{"formula": "SrLaAgSi3", "sg": "Fmmm", "xc": "r²SCAN", "electrons per atom (filled shells, Si 3p)": 3.2, "band centre from the Fermi level (filled shells, Si 3p) [eV]": -3.18}
{"formula": "BaLa2Te4", "sg": "Cmcm", "xc": "r²SCAN+rVV10", "bulk modulus [GPa]": 39}
{"formula": "Sr4PdTi3O12", "sg": "P-1", "xc": "r²SCAN", "energy above hull [meV/atom]": 0.0, "cohesive energy [eV/atom]": 5.97, "density [g/cm³]": 5.51}
{"formula": "Ti2Ni3Zn2", "sg": "R-3m", "xc": "r²SCAN", "volume [Å³/atom]": 13.4}
{"formula": "Li2PuI6", "sg": "P-31m", "xc": "r²SCAN+rVV10 shifted to the HSE06 gap", "calculated onset above band gap [eV]": 0.07, "onset of direct absorption at 10 per μm [eV]": 1.80, "direct absorption at 589 nm [per μm]": 10, "efficiency of an ideal solar cell 0.5 μm thick by direct absorption [%]": 30.7}
{"formula": "GdPd3As2", "sg": "C2/m", "xc": "r²SCAN", "elastic constant (C11) [GPa]": 200, "elastic constant (C12) [GPa]": 99.5, "elastic constant (C13) [GPa]": 108, "elastic constant (C22) [GPa]": 177, "elastic constant (C23) [GPa]": 114, "elastic constant (C33) [GPa]": 158}
{"formula": "Ba2ScTaSe6", "sg": "Fm-3m", "xc": "r²SCAN+rVV10", "field gradient Vzz (Ba) [×10²¹ V/m²]": 0.00, "field gradient Vzz (Sc) [×10²¹ V/m²]": 0.00, "field gradient Vzz (Ta) [×10²¹ V/m²]": 0.00, "field gradient Vzz (Se) [×10²¹ V/m²]": 5.24, "field gradient's asymmetry (Se)": 0.00}
{"formula": "SrTeSe3", "sg": "Pnma", "xc": "r²SCAN+rVV10", "electrons per atom (filled shells, Te 5s)": 1.9, "band centre from the valence band top (filled shells, Te 5s) [eV]": -11.74, "electrons per atom (filled shells, Te 5p)": 3.2, "electrons per atom (filled shells, Se 4p)": 4.7, "band centre from the valence band top (filled shells, Se 4p) [eV]": -2.64}
{"formula": "Mn4Pd5Au", "sg": "C2/m", "xc": "r²SCAN", "mean Bader charge (Mn) [e]": 0.86, "mean Bader charge (Pd) [e]": -0.55, "mean Bader charge (Au) [e]": -0.70}
{"formula": "NbMnGa2", "sg": "P4/mmm", "xc": "r²SCAN", "elastic constant (C11) [GPa]": 199, "elastic constant (C12) [GPa]": 83.6, "elastic constant (C13) [GPa]": 105, "elastic constant (C33) [GPa]": 201, "elastic constant (C44) [GPa]": 97.0, "elastic constant (C66) [GPa]": 86.4}
{"formula": "Cs2Co3F8", "sg": "C2/m", "xc": "r²SCAN+U", "magnetisation [T]": 0.45}
{"formula": "CsSnI4", "sg": "Cmcm", "xc": "r²SCAN+rVV10", "mean Bader charge (Cs) [e]": 0.86, "mean Bader charge (Sn) [e]": 1.10, "mean Bader charge (I) [e]": -0.49}